Simulation summary

Cd2AsBr, sheet, two layers, parallel, Cd over Br by PBE+D3(BJ) -> unit-cell parameter a 4.464 Å, avg. NN distance r_NN 2.643 Å, vertical distance between the top and bottom atoms 10.99 Å, centre-to-centre interlayer spacing 7.138 Å
WSe2 (tungsten diselenide), isolated sheet, bilayer, parallel stacking, Se over W by PBE+D3(BJ) -> unit-cell parameter a 3.282 Å, avg. NN distance r_NN 2.535 Å, vertical distance between the top and bottom atoms 9.773 Å, centre-to-centre interlayer spacing 6.403 Å
HfZr2MoN4 (hafnium zirconium molybdenum nitride) (space group Cm, No. 8) by r2SCAN -> unit-cell parameter a 12.58 Å, b-axis lattice constant 3.090 Å, cell parameter along the c axis 5.327 Å, volumetric mass density 9.050 g/cm3, avg. NN distance r_NN 2.241 Å, lattice angle β of the conventional cell 114.7 °
BiSbSe3, isolated sheet, 2L, θ = 180°, Se atop Se by PBE+D3(BJ) -> unit-cell parameter a 4.062 Å, avg. NN distance r_NN 2.859 Å, vertical distance between the top and bottom atoms 17.46 Å, centre-to-centre interlayer spacing 10.49 Å
SnS2, sheet, two layers, turned 180°, S over S by PBE+D3(BJ) -> unit-cell parameter a 3.654 Å, avg. NN distance r_NN 2.579 Å, vertical distance between the top and bottom atoms 9.579 Å, centre-to-centre interlayer spacing 6.611 Å
WMoS4 (space group P-6m2) by PBE+D3(BJ) -> unit-cell parameter a 3.152 Å, cell parameter along the c axis 12.12 Å, volumetric mass density 6.500 g/cm3, avg. NN distance r_NN 2.404 Å, average distance from S to its 3 nearest neighbors 2.404 Å
Bi2SSe2, sheet by PBE+D3(BJ) -> unit-cell parameter a 4.072 Å, avg. NN distance r_NN 2.873 Å, vertical distance between the top and bottom atoms 6.860 Å
ordered In0.5Ga0.5Te, isolated sheet, parallel-stacked bilayer, Te on top of Te by PBE+D3(BJ) -> unit-cell parameter a 4.174 Å, avg. NN distance r_NN 2.690 Å, vertical distance between the top and bottom atoms 14.72 Å, centre-to-centre interlayer spacing 9.391 Å